DFT results

When alpha-SeO2 (+2.25% shear deformation between [110] and [001]) is calculated with r2SCAN+D3(BJ) (remark: without LO-TO splitting), the highest phonon wavenumber at q = 0 (without LO–TO splitting) is 943 1/cm.